Simulation summary

Formula; Case; Method; Remark; Result
asymmetric 27.8° grain boundary (2 -8 7)/(-10 4 1) (Σ13) in bcc W; -; r2SCAN + Landauer transport; this method missed its lab check; "RA product 1.50 fΩ m²; mean reflection coefficient for electrons arriving from the (2 -8 7) grain 54.6 %; mean reflection coefficient for electrons arriving from the (-10 4 1) grain 56.6 %; specific Landauer conductance (per unit area) 0.3699 ×10¹⁵ S/m²"
the fcc Ir(111) / MnP-type NiSi(010) junction; listed from the bottom up, matched at 13:3 surface cells, strained by up to 2.6%, each crystal's close-packed rows turned from the last one's by 3°; r2SCAN + Landauer transport; "this method missed its lab check on sharp joins of pure metals; an idealized interface"; "RA product 1.32 fΩ m²; average probability that an electron coming from the lower Ir is reflected 78.6 %; average reflection probability of electrons arriving from the overlying NiSi 27.5 %; specific Landauer conductance (per unit area) 0.4015 ×10¹⁵ S/m²"
Al-rich antiphase boundary on (1 1 1) with displacement vector 1/2[1 0 0] in fluorite AuAl2; -; PBEsol + spin-orbit coupling + Landauer transport; the same calculation in r2SCAN missed its lab check on pure metals' clean boundaries; "RA product 0.833 fΩ m²; mean electron reflectance 37.0 %; specific Landauer conductance (per unit area) 0.4436 ×10¹⁵ S/m²"
Σ19 (532)[-111] symmetric tilt grain boundary in CsCl-type NiAl; -; PBEsol + Landauer transport; "the same calculation in r2SCAN missed its lab check on pure metals' clean boundaries; may depend on the cell's size"; "RA product 0.491 fΩ m²; mean electron reflectance 34.0 %; specific Landauer conductance (per unit area) 0.6932 ×10¹⁵ S/m²"
the Σ41 (443)[1-10] symmetric tilt grain boundary in CsCl-type IrAl; -; PBEsol + spin-orbit coupling + Landauer transport; "the same calculation in r2SCAN missed its lab check on pure metals' clean boundaries; may depend on the cell's size; may not be converged"; "RA product 9.13 fΩ m²; mean electron reflectance 73.7 %; specific Landauer conductance (per unit area) 0.08076 ×10¹⁵ S/m²"
all-(111) fcc Cu/rock-salt TaN/fcc Cu junction with 7 atomic planes of Ta-terminated TaN; listed from the bottom up, matched at 13:9:13 surface cells, strained by up to 1.5%, each crystal's close-packed rows turned from the last one's by 14° then 14°, the two leads aligned; LAK + Landauer transport; "the same calculation in r2SCAN missed its lab check on sharp joins of pure metals; an idealized interface"; "RA product 2.22 fΩ m²; mean electron reflectance 71.2 %; specific Landauer conductance (per unit area) 0.3206 ×10¹⁵ S/m²"
Σ43 (761)[-111] symmetric tilt grain boundary in fcc Ir; -; LAK + Landauer transport; the same calculation in r2SCAN missed its lab check; "RA product 0.444 fΩ m²; mean electron reflectance 46.8 %; specific Landauer conductance (per unit area) 1.054 ×10¹⁵ S/m²"
the asymmetric 33.6° grain boundary (-2 -13 5)/(-3 -3 2) (Σ33) in fcc Rh; -; PBEsol + Landauer transport; the same calculation in r2SCAN missed its lab check; "RA product 0.479 fΩ m²; mean reflection coefficient for electrons arriving from the (-2 -13 5) grain 53.6 %; mean reflection coefficient for electrons arriving from the (-3 -3 2) grain 50.6 %; specific Landauer conductance (per unit area) 1.089 ×10¹⁵ S/m²"